crystal, space group, case, functional, remark, result
"(100) surface of MgO, initially bare, where 5.7 O per nm² are each replaced by 2 F", -, "recoil ejection of MgF from the surface, outward-normal kick to the whole MgF group incl. shared ligands, 1 Mg-O, 3 Mg-F and 2 F-Mg bonds to the surface, Mg 0.16 Å below the highest atom, 1.41 nm² cell, 0 K", r²SCAN molecular dynamics, not checked against measurements, "outward translational energy of desorbed MgF (estimated, 16.85 eV recoil) 0.38 eV; outward translational energy of desorbed MgF (estimated, 18.02 eV recoil) 2.36 eV"
orthorhombic GeSe, -, tin-on-selenium substitution (Sn_Se), DD-RSH-CAM, -, Sn–Ge nearest-neighbour bond length for charge +4 2.68 angstrom; displacement of Sn from the lattice site in charge state +4 1.89 angstrom; Sn–Ge nearest-neighbour bond length for charge +2 2.69 angstrom; displacement of Sn from the lattice site in charge state +2 0.90 angstrom
TS2 for cleavage of the Al–O bond of the Al2O3 model cluster AlCl2(H2O)-OAl(OH)2(H2O) by H3PO4 in water, -, "3 further explicit waters, etchant at 1 mol/L, a path on which the metal first binds the new group; at this point: Al-O breaks", B3LYP-D4/C-PCM, -, interatomic distance r(Al-O) for the bond to the departing group 2.576 angstrom; imaginary frequency (absolute value) 97 cm-1
gaseous SiCl2(CO), -, name: carbonyldichlorosilicon, binary-encounter-Bethe (BEB) theory on Hartree-Fock orbitals with an ωB97M-V threshold, this method missed its lab check, σ_max (total electron-impact ionization) 11.8 Å²
monoclinic HfO2, "P21/c, monoclinic", "complex of a copper interstitial defect and an aluminum-on-hafnium substitution (Cu_i–Al_Hf), charge +1, spin 1/2, about C1 symmetry, nucleus: Al with 5 O at 1.79 to 2.13 Å and 1 Cu at 2.49 Å, part of the defect, 2.49 Å from the atom with the most spin", DD-PBE0 on HSE06 geometries, -, ²⁷Al quadrupolar coupling constant 6.54 MHz; Voronoi atomic spin population ρ -0.004 electrons
α-Ga2O3 (R-3c) with Nb on 1.56% of the Ga sites (6.5×10²⁰ cm⁻³), -, "periodic array of neutral dopants, at the undoped r2SCAN lattice, no spin-orbit coupling", TASK on r²SCAN geometries, not checked against measurements, "majority-channel Nb d-level centroid in the conduction band, E − E_VBM 5.39 eV; E_d,min − E_V for the majority-spin Nb d level in the conduction band 5.39 eV; majority-spin Nb d band top in the conduction band, referenced to the valence band maximum 5.40 eV; majority-channel occupation of the conduction-band Nb d level 0.0 %; niobium share of the majority-spin Nb d band in the conduction band 81 %"
the reaction Me-amd* + H2O* → HMe-amd* + OH* on Co(0001), -, "HMe-amd: N,N'-dimethylacetamidine, Me-amd: N,N'-dimethylacetamidinate", harmonic transition-state theory on optB88-vdW//rev-vdW-DF2, the same calculation in rev-vdW-DF2 missed its lab check on barriers, "log₁₀(k_1/s⁻¹), forward step, per site with θ = 1 for each adsorbed reactant, T = 200 °C 9.1; log₁₀(k_1/s⁻¹), forward step, per site with θ = 1 for each adsorbed reactant, T = 300 °C 9.4; log₁₀(k_1/s⁻¹), forward step, per site with θ = 1 for each adsorbed reactant, T = 400 °C 9.6; base-10 logarithm of the per-site reverse rate constant in s⁻¹ at 300 °C and unit coverages 9.9"
ordered In0.25Al0.75As, "P-43m, cubic", "sodium-on-indium substitution (Na_In), chemically ordered alloy", DD-RSH-CAM, not converged with the cell's size, (0/−) charge transition level above the VBM 0.66 eV; (0/−) charge transition level below the CBM 1.59 eV; (−/2−) charge transition level above the VBM 0.92 eV; (−/2−) charge transition level below the CBM 1.34 eV
3C-SiC, "F-43m, cubic", "gold-on-silicon substitution (Au_Si), 3C polytype, charge 0, spin 3/2, about Td symmetry, nucleus: Si with 4 C at 1.89 Å, 4.36 Å from the atom with the most spin, mean of 6 alike", DD-PBE0 on HSE06 geometries, -, Voronoi atomic spin population ρ 0.001 electrons
vacant O site near the boundary between non-crystalline HfO2 and non-crystalline Al2O3, -, "4.1 Å from interface 1 in a-Al2O3, coordinated by 3 Al", r²SCAN, one site in one model; a nearby site is lower; a lower state of another sort isn't counted; a lower structure may be missing; the same calculation in HSE06 missed its lab check, +2/0 trap level above the valence band edge of amorphous HfO2 3.18 eV
gaseous AlPhCl, -, name: chloro(phenyl)aluminium, G0W0@ωB97X-D3(BJ)//ωB97X-D3(BJ), not checked against measurements, "E_B of occupied level 7 (numbered from the HOMO, degenerate levels grouped) 12.7 eV; E_B of occupied level 8 (numbered from the HOMO, degenerate levels grouped) 13.5 eV; E_B of occupied level 9 (numbered from the HOMO, degenerate levels grouped) 14.2 eV; E_B of occupied level 10 (numbered from the HOMO, degenerate levels grouped) 14.5 eV; E_B of occupied level 11 (numbered from the HOMO, degenerate levels grouped) 14.6 eV; E_B of occupied level 12 (numbered from the HOMO, degenerate levels grouped) 15.1 eV"
"Fe(CO)3⁻/Fe(CO)3(thf) DEA channel (gas phase, intact THF as the neutral fragment)", -, thf: tetrahydrofuran, B2GP-PLYP-D3(BJ)//ωB97X-D3(BJ), not checked against measurements; spin-contaminated; a ground state's spin is unsure, thermodynamic threshold (T = 0 K) -0.85 eV
amorphous In-Ga-Zn oxide (In:Ga:Zn = 5:1:3), -, "In atom (bonded to 6 O; 2.88 Å from the defect) at an O vacancy holding two H (charge +2; as one H on metal and a hydroxyl; the missing O was bonded to 2 In and 2 Zn; nearest metals In at 1.9 Å, Zn at 2.1 Å, Zn at 2.2 Å, In at 2.6 Å and Zn at 3.7 Å)", LAK on r²SCAN geometries, "such values missed their lab check, which had only other elements; a learned potential made the glass; the sign means little, as η is near 1", indium-115 quadrupolar coupling C_Q -163 MHz
an O vacancy near the interface of amorphous La2O3 on amorphous HfO2, -, "2.3 Å into the amorphous La2O3 from interface 1, total charge +1, reaction: H in the O vacancy → the vacancy + H on a nearby anion", HSE06 + transition-state theory with a kT/h prefactor, one path at one site in one model; may include a change elsewhere in the stack; not checked against measurements, log10(k_f/s⁻¹) with zero-point energy correction at 125 °C -12.2; log10(k_f/s⁻¹) with zero-point energy correction at 400 °C -1.7
(101) surface of α-cristobalite SiO2 with a single-silanol density of 4.9 nm⁻², -, "C atom (in a molecule with no bond to the surface; bonded to 3 H and N; one of 4 alike) of intact adsorbed W(NtBu)2(NMe2)2, surface coverage 0.61 nm⁻²", r²SCAN ΔSCF on r²SCAN+rVV10 geometries, not checked against measurements, C 1s XPS binding-energy shift relative to the C with 3 H neighbours and one N neighbour in gas-phase W(NtBu)2(NMe2)2 -0.01 eV; initial-state part of the C 1s shift (relative to C bonded to 3 H and N in gaseous W(NtBu)2(NMe2)2) 0.68 eV; final-state (screening) part of the C 1s shift (relative to C bonded to 3 H and N in gaseous W(NtBu)2(NMe2)2) -0.69 eV
β-Si3N4(0001) with 6.0 NH2 and 6.0 NH per nm², -, "band of the bend of NH bonded to two Si (the higher in wavenumber of 2 such; 3 modes per cell) at the reacting site before the step N-H* + HfI4 → N-HfI3* + HI, 1.5 nm² cell", rev-vdW-DF2, such values missed their lab check in r2SCAN+rVV10, intensity-weighted ⟨ν̃_harm⟩ 1194 cm-1
"gallium zinc oxide (amorphous, 1 Ga per 2 Zn)", -, "H atom (of a hydroxyl; nearest O at 0.982 and 1.80 Å; its O has Ga at 1.92 Å (which has 4 O), Zn at 2.03 Å (4 O), Zn at 2.25 Å (5 O)) at an O vacancy holding two H (charge +2; as one H on metal and a hydroxyl; the missing O was bonded to 4 Zn; nearest metals Zn at 1.8 Å, Zn at 1.9 Å, Zn at 2.1 Å, Zn at 2.4 Å and Zn at 3.4 Å)", LAK on r²SCAN geometries, "such values missed their lab check, which had only other elements; a learned potential made the glass", C_Q (e²qQ/h) of ²H 0.235 MHz; EFG asymmetry parameter η 0.08
[MoO2(C6H4O2)(C6H5O2)(H2O)]− in water, -, "distorted octahedral, singlet, ligand bound by 3 phenolic O, protonated at phenolic O; ligand, in any protonation state: catecholate", B3LYP-D4/C-PCM with no outer waters, -, highest ν_harm 3834 cm-1
zinc-blende BP, -, "hydrogen interstitial defect (H_i), charge state +1", r²SCAN + T-matrix, "not checked against measurements; rough, as an atom is too loosely held to be harmonic; its structure depends on the supercell's size", "f_res,min from the phonon scattering phase shifts, sharp or broad resonance 3.5 THz"
bare Ge(100) in the p(2×2) buckled-dimer reconstruction, -, "Ru atom (bonded to 9 C, and to Ge of the surface) of intact adsorbed RuCp2, surface coverage 0.78 nm⁻²", r²SCAN+rVV10, "partly dissociated, with a bond stretched by over 18%", smallest bonded Ru–C distance 2.13 angstrom; largest bonded Ru–C distance 2.26 angstrom; Ru–Ge bond length to the surface 2.51 angstrom; height z (z = 0 at the top heavy atom of the adsorbate-free surface) 2.2 angstrom
"S_Si in Ti5Si3(0001) (Si/Ti-terminated, site depth 5.1 Å)", -, -, RPBE on rescaled rev-vdW-DF2 geometries, the same calculation in rev-vdW-DF2 missed its lab check on pure metals; not fully relaxed, "energy to replace one silicon atom with sulfur, using gaseous H2S minus H2 as the source and solid silicon as the sink -0.08 eV"
amorphous In-Ga-Zn oxide (In:Ga:Zn = 1:1:4), -, "O atom (bonded to 1 Ga and 3 Zn; 3.67 Å from the defect) at interstitial H (charge -1; as a hydroxyl; nearest metals Zn at 2.3 Å, Zn at 2.5 Å, Zn at 2.5 Å, Zn at 2.6 Å and Zn at 2.9 Å)", HSE06 on r²SCAN geometries, "such values missed their lab check; a learned potential made the glass; metals trap two of the electrons, and in HSE06 such forms are almost never as stable as charge +1; includes a lasting rearrangement of the glass", NQCC C_Q for ¹⁷O -2.02 MHz
rutile TiO2, -, "rhodium-on-titanium substitution (Rh_Ti), charge +1, spin 1, about Cs symmetry, nucleus: Ti with 6 O at 1.92 to 2.04 Å, 2.99 Å from the atom with the most spin, mean of 2 alike", DD-PBE0 on HSE06 geometries, not checked against measurements, quadrupole coupling constant eQV_zz/h for titanium-47 -21.3 MHz
"breaking of the Ga-O bond in a cluster model of Ga2O3, GaCl2(H2O)-OGa(OH)2(H2O), on reaction with OH⁻ in the aqueous phase", -, "extra explicit H2O: 3, etchant: 1 mol/L, reaction type: hydrolysis", ωB97M-V/C-PCM//B3LYP-D4, "this method missed its lab check; includes the metal's uptake of water; the metal may hold too few waters; forms with a further bridge, which can be much lower, were left out", "relative Gibbs energy of the pre-reactive complex (25 °C, separated reactants as zero) -88.3 kJ/mol; ΔG‡ (Ga–O cleavage, 25 °C, vs. separated reactants) -64.4 kJ/mol; Gibbs free energy change from the separated reactants to the product complex at 25 °C -76.0 kJ/mol"